First-principles data

At the PBEsol at r2SCAN's lattice level, the V_O-H_i associate in tetragonal O3SrTi [I4/mcm] (charge +1, Cs but nearly C2v symmetry, local vibrational mode: the highest of 3) (remark: the perfect host has unstable modes in r2SCAN; the H fills the vacancy; rough, as the stretch pulls hard on its neighbours) shows a harmonic vibrational frequency (70-site supercell, single k-point) of 1225 cm^-1.
According to PBEsol, the band of the antisymmetric C-H stretch of CH3 bonded to N (the lower in wavenumber of 2 such; 6 modes per cell) at the reacting site after the step O-Mo(NMe2)3* → O-MoH(NMe2)2* + MeN=CH2 (earlier: Mo(NMe2)4 binds at O-H and loses NMe2 as HNMe2) on (101) surface of α-cristobalite SiO2 with 4.9 Q³ silanols/nm² (1.6 nm² cell) (remark: such values missed their lab check in r2SCAN+rVV10; the product may have lower forms) has an intensity-weighted ⟨ν̃_harm⟩ of 2978 cm^-1.
According to PBEsol at r2SCAN's lattice, the Ge_Si-Mg_Si associate in β-N4Si3 (charge -1, Cs symmetry, local vibrational mode: the 2nd highest of 2, mostly of atoms other than the defect's Mg) has a harmonic vibrational frequency of 1178 cm^-1.
According to r2SCAN, the P_Ge-P_Si associate in zinc-blende Si0.5Ge0.5 (an ordered alloy, charge 0, C3v symmetry, local vibrational mode: the only one, 2-fold degenerate) has a harmonic vibrational frequency of 476 cm^-1 and a harmonic vibrational frequency (64-site supercell, single k-point) of 462 cm^-1.
According to rev-vdW-DF2, the band of the C-C stretch of CH3 bonded to C (mixed with the rock of CH3 bonded to C; the 3rd highest in wavenumber of 3 such; 4 modes per cell) at the reacting site after the step Si-H* + Hf(NEt2)4 → Si-Hf(NEt2)3* + HNEt2 on dimerized Si(100) slab (2×1 reconstruction, one terminal H per dimer atom) (1.2 nm² cell) (remark: the product may have lower forms) has an intensity-weighted ⟨ν̃_harm⟩ of 887 cm^-1.
At the PBEsol level, the band of the bend of NH bonded to three Al (the higher in wavenumber of 2 such; one mode per cell) at the reacting site after the step O-H* + HfCl4 → O-HfCl3* + HCl on AlN(10-10) with all Al on-top sites singly occupied by OH and all N on-top sites by H (0.9 nm² cell) (remark: the product may have lower forms) shows a harmonic frequency of 1009 cm^-1.
According to r2SCAN+rVV10, the band of the symmetric W-C stretch of C bonded to O and W (one mode per cell) at the reacting site before the step W(CO)5* → W(CO)4* + CO* (earlier: W(CO)6 dissociates at its bond to CO) on bare (0001)-oriented Ru (1.0 nm² cell) (remark: such values missed their lab check in r2SCAN+rVV10) has a harmonic frequency of 439 cm^-1.
At the PBEsol level, the band of the Ir-C stretch of CH2 bonded to C and Ir (one mode per cell) at the reacting site before the step Et* + H* → C2H6 (earlier: C2H6 dissociates at a bond to H) on bare (111)-oriented Ir (1.0 nm² cell) (remark: such values missed their lab check in r2SCAN+rVV10) shows a harmonic frequency of 478 cm^-1.